Q: What does harmonic transition-state theory on rev-vdW-DF2 give for the decomposition of surface-bound Zn(N(CH3)2) to an adsorbed zinc atom and adsorbed N(CH3)2 on the molybdenum (110) surface (remark: this method missed its lab check on barriers; the saddle has no imaginary mode on a rigid slab; the barrier may be too low, as DFT didn't follow the whole path)?
A: The base-10 logarithm of the forward reaction rate constant in s⁻¹ at 200 °C is 12.9, the base-10 logarithm of the forward reaction rate constant in s⁻¹ at 300 °C is 13.0, the base-10 logarithm of the forward reaction rate constant in s⁻¹ at 400 °C is 13.0 and the log10(k_rev/s⁻¹) at 300 °C, per site at unit coverages is 7.8.

Q: What does detailed balance with unit sticking on rev-vdW-DF2 give for Rh(Me-amd)(CO)2 adsorbed on Al/Rh-terminated RhAl(110) (Me-amd: N,N'-dimethylacetamidinate) (remark: this method missed its lab check on binding energies)?
A: The log10 of the rate constant for desorption in s⁻¹ at 200 °C is -11.5, the log10 of the rate constant for desorption in s⁻¹ at 300 °C is -6.0 and the log10 of the rate constant for desorption in s⁻¹ at 400 °C is -2.2.

Q: What does HSE06 ΔSCF give for an added Sn atom (bonded to 4 O at 1.92 to 1.98 Å; 2.4 Å into the amorphous InGaZnO4 from the interface) at Sn on Ga's site with added H (charge +2; 3.1 Å into the amorphous InGaZnO4 from the interface) in a stack of amorphous SiO2 on amorphous InGaZnO4 (remark: atoms' shifts narrowly missed their lab check; one small model of the interface)?
A: The Sn 3d5/2 core-level binding energy referenced to the a-InGaZnO4 VBM (calibrated against one experimental line) is 485.17 eV.

Task: estimate the r2SCAN+rVV10 result for the reaction benzaldehyde → C7H5O* + H* (by C-H scission, on the surface's metal atoms) on pristine (100) surface of TiN (1.16 nm² cell) (remark: not checked against measurements; the product is barely a minimum).
Answer: reaction energy with the products still adsorbed, referenced to the separated reactants -0.41 eV

Q: What does rev-vdW-DF2//r2SCAN+rVV10 give for the reaction Si2H6(g) → SiH3* + SiH3* (dissociative adsorption) at the two atoms of one dimer (bare Ge and bare Ge) on strained Si0.5Ge0.5(001)-(2×1):H, lattice-matched in plane to Si (−2.0%), with the reaction site excluded from the H coverage (2.36 nm² cell) (remark: r2SCAN+rVV10 missed its lab check on barriers; one random arrangement of the alloy)?
A: The energy barrier measured from the adsorbed state is 0.48 eV, the ΔE_TS with reactants at infinite separation as reference is 0.07 eV, the reverse barrier height E_b,rev is 1.86 eV and the ΔE‡_overall, largest rise from any state to a subsequent one is 0.48 eV.

Task: estimate the LAK result for H interstitial in an Mo(110)-electroded amorphous Al2O3 stack (2.7 Å inside the electrode from interface 1, 8.9×10¹³ per cm²) (remark: one site in one model; unstable Bader basins).
Answer: Bader partial charge of H -0.63 e

Task: estimate the B2GP-PLYP-D3(BJ)//ωB97X-D3(BJ) result for gaseous SiFBr (name: bromofluorosilylene) (remark: not checked against measurements).
Answer: vertical EA 0.67 eV, adiabatic EA 0.92 eV and vertical photodetachment energy of the anion 1.14 eV

Task: estimate the rev-vdW-DF2//r2SCAN+rVV10 result for the reaction HfCp(NMe2)3 → C11H22HfN3* + H* (by C-H scission; HfCp(NMe2)3 = (cyclopentadienyl)tris(dimethylamido)hafnium) at a full inhibitor layer of isopropanol (bound by iPrOH → C3H7O* + ½ H2; 4.0 per nm²) on clean W(110) (1.48 nm² cell) (remark: not checked against measurements; the top may be a constrained point on the way into the layer).
Answer: ΔE‡ relative to the separated reactants 1.39 eV, reaction barrier from the adsorbed state 2.06 eV and inhibitor-induced shift in transition-state energy (inhibited minus uninhibited surface, each at its best site) 4.06 eV

Q: What does ωB97X-D3(BJ) give for gaseous AlMeCl⁻ (singlet, anion of: chloro(methyl)aluminium)?
A: The charge on the Al atom from Hirshfeld population analysis (HPA) is -0.17 e, the Hirshfeld partial charge on the methyl (Me) ligand is -0.39 e and the charge on the Cl atom from Hirshfeld population analysis (HPA) is -0.43 e.

Q: What does hybrid DFT (HSE06) give for an Al atom (bonded to 4 N at 1.89 to 1.90 Å; 6.1 Å into the Al0.25Ga0.75N from the interface at the N face (000-1) of GaN) in a stack of Al0.25Ga0.75N grown pseudomorphically on GaN(0001) (remark: one small model of the interface; the alloy is an ordered stand-in)?
A: The ground-state intrinsic atomic orbital (IAO) charge on the aluminum atom is 1.08 e.

Q: What does hybrid DFT (HSE06) give for a defect pair of a B-for-C substitution and interstitial O in 4H-silicon carbide (4H polytype, charge 0, spin 1/2, on the hexagonal site of C, about Cs symmetry, nucleus: Si with 4 C at 1.88 to 1.89 Å, 4.66 Å from the atom with the most spin) (remark: this charge is never the stable one)?
A: The Voronoi atomic spin population ρ is 0.028 electrons, the s-orbital spin population in the atom's PAW sphere is 0.004 electrons, the PAW-sphere p spin population of the atom is 0.012 electrons and the d contribution to the site's PAW-sphere spin magnetisation is 0.003 electrons.

Q: What does one-shot HSE06 on r2SCAN+rVV10 orbitals and geometries give for a free-standing (100)-oriented anatase TiO2 film (I41/amd, 8 cation layers thick) (2×1 cell, with 7 HF taken up on each face per 72 Å² cell) (remark: not checked against measurements; some molecules are loosely bound and turn easily; sensitive to the arrangement of H; one-shot gaps come out too wide in this compound; the k-mesh can miss a band edge)?
A: The electron affinity from the bulk CBM, averaged over both surfaces is 5.11 eV.